[r²SCAN+U] BaCuInF₇ (No. 15): opposite-spin valence band edge below the VBM = 0.14 eV, E_CBM(opposite spin) − E_CBM = 1.25 eV
[r2SCAN] TiVRhAl (F-43m): opposite-spin valence band edge below the VBM = 0.44 eV, E_CBM(opposite spin) − E_CBM = 0.13 eV
[r²SCAN+U] BaPuV2O8 (C2/m): opposite-spin valence band edge below the VBM = 0.76 eV, E_CBM(opposite spin) − E_CBM = 0.91 eV
[r²SCAN+U] CsWH₂F₈ (No. 2): opposite-spin valence band edge below the VBM = 3.50 eV, E_CBM(opposite spin) − E_CBM = 0.52 eV
[r²SCAN+rVV10] Cs₂CeU₂Se₆ (No. 12): opposite-spin valence band edge below the VBM = 1.82 eV, E_CBM(opposite spin) − E_CBM = 1.03 eV
[r²SCAN+rVV10] CuC₆H₈O₄·2H₂O (No. 2): opposite-spin valence band edge below the VBM = 0.37 eV, E_CBM(opposite spin) − E_CBM = 3.08 eV
[r²SCAN+U] BiMg₃₀NiO₃₂ (No. 47): opposite-spin valence band edge below the VBM = 0.84 eV, E_CBM(opposite spin) − E_CBM = 0.01 eV
[r²SCAN+rVV10] Ba₃EuBr₄F₄ (No. 99): opposite-spin valence band edge below the VBM = 4.02 eV, E_CBM(opposite spin) − E_CBM = 0.03 eV
[r²SCAN+rVV10] C₂₀H₃₆Cl₂CuN₁₂O₈ (No. 2): opposite-spin valence band edge below the VBM = 0.75 eV, E_CBM(opposite spin) − E_CBM = 0.44 eV
[r²SCAN+U] LiBaPuBr₆ (No. 163): opposite-spin valence band edge below the VBM = 1.06 eV, E_CBM(opposite spin) − E_CBM = 1.69 eV
[r²SCAN+U] SnV2(PO4)3 (C2): opposite-spin valence band edge below the VBM = 1.30 eV, E_CBM(opposite spin) − E_CBM = 0.90 eV
[r²SCAN+U] CaTiV(PO₄)₃ (No. 9): opposite-spin valence band edge below the VBM = 1.69 eV, E_CBM(opposite spin) − E_CBM = 0.04 eV
[r2SCAN] NaNb4(PO4)6 (R-3): opposite-spin valence band edge below the VBM = 3.58 eV, E_CBM(opposite spin) − E_CBM = 0.43 eV
[r²SCAN+rVV10] CrPoBr (No. 156): opposite-spin valence band edge below the VBM = 0.83 eV, E_CBM(opposite spin) − E_CBM = 1.29 eV
[r²SCAN+U] Fe₂CrO₄ (No. 76): opposite-spin valence band edge below the VBM = 0.70 eV, E_CBM(opposite spin) − E_CBM = 1.05 eV
[r²SCAN+U] FeTi₃(PO₄)₆ (No. 146): opposite-spin valence band edge below the VBM = 0.16 eV, E_CBM(opposite spin) − E_CBM = 3.32 eV
[r²SCAN+U] Na₃GdMn₃O₃(AsO₄)₃ (No. 176): opposite-spin valence band edge below the VBM = 1.43 eV, E_CBM(opposite spin) − E_CBM = 1.39 eV
[r²SCAN+U] BaMnO₄ (No. 19): opposite-spin valence band edge below the VBM = 1.38 eV, E_CBM(opposite spin) − E_CBM = 0.98 eV
[r²SCAN+U] NaYPuCl₆ (No. 163): opposite-spin valence band edge below the VBM = 4.70 eV, E_CBM(opposite spin) − E_CBM = 0.19 eV
[r2SCAN] BaTi₂F₁₁ (No. 46): opposite-spin valence band edge below the VBM = 0.01 eV, E_CBM(opposite spin) − E_CBM = 3.40 eV
[r2SCAN] Na₄Y₃NpS₈ (No. 166): opposite-spin valence band edge below the VBM = 1.78 eV, E_CBM(opposite spin) − E_CBM = 0.14 eV
[r²SCAN+U] CuMgCoF6 (C2/c): opposite-spin valence band edge below the VBM = 0.27 eV, E_CBM(opposite spin) − E_CBM = 2.64 eV
[r²SCAN+U] PbMnNpO₅ (No. 2): opposite-spin valence band edge below the VBM = 1.04 eV, E_CBM(opposite spin) − E_CBM = 0.47 eV
[r²SCAN+U] Sr6Cr2RuO12 (P-1): opposite-spin valence band edge below the VBM = 0.48 eV, E_CBM(opposite spin) − E_CBM = 2.06 eV